First-principles data

According to DFT (PBEsol), a sheet of NbMoO4 (+3.6% biaxial strain in its plane) (remark: doubtful) has a density of states within about 0.2 eV of the Fermi level of 0.297 states/eV per atom.

At the DFT-LDA level, Zr5CP4 [#166] (at 6 GPa) shows a density of states within about 0.2 eV of the Fermi level of 0.371 states/eV per atom.

According to DFT-LDA, WSnSe4 [#10] has a density of states within about 0.2 eV of the Fermi level of 0.395 states/eV per atom.

At the DFT-LDA level, ZrSSe [#160] (remark: doubtful) shows a density of states within about 0.2 eV of the Fermi level of 0.218 states/eV per atom.

At the rSCAN level, MnFeCo2Ni4 [Pmm2] shows a density of states within about 0.2 eV of the Fermi level of 0.639 states/eV per atom, a spin polarisation near the Fermi level of -52.95 % and a largest spin moment on one atom of 3.382 μB.

According to DFT (PBEsol), PtCo2Fe [#25] (+1.6% uniaxial strain along [010]) has a density of states within about 0.2 eV of the Fermi level of 0.931 states/eV per atom, a spin polarisation near the Fermi level of -58.35 %, a largest spin moment on one atom of 2.713 μB, an energy relative to the unstrained cell of 3.125 meV/atom and a uniaxial stress, positive in tension of 5.264 GPa.

According to PW91, AlTi2N MAX phase (-2.4% biaxial strain in the (0001) plane) has a density of states within about 0.2 eV of the Fermi level of 0.459 states/eV per atom.

According to r2SCAN meta-GGA, PdCdO2 [#123] has a density of states within about 0.2 eV of the Fermi level of 0.349 states/eV per atom and a mean Fermi velocity of 3.435 10⁵ m/s.

According to r2SCAN meta-GGA, fluorite-type nickel disilicide (-1% uniaxial strain along [001]) has a density of states within about 0.2 eV of the Fermi level of 0.271 states/eV per atom, a mean Fermi velocity of 6.638 10⁵ m/s, an energy relative to the unstrained cell of 0.340 meV/atom and a uniaxial stress, positive in tension of -0.896 GPa.

According to DFT-LDA, WSbBr [#187] has a density of states within about 0.2 eV of the Fermi level of 0.804 states/eV per atom.

According to DFT (PBE), Al2Cd4CuIr [#160] has a density of states within about 0.2 eV of the Fermi level of 0.375 states/eV per atom.

According to DFT (PBEsol), ZrTiSe4 [P-4m2] (remark: doubtful) has a density of states within about 0.2 eV of the Fermi level of 0.132 states/eV per atom.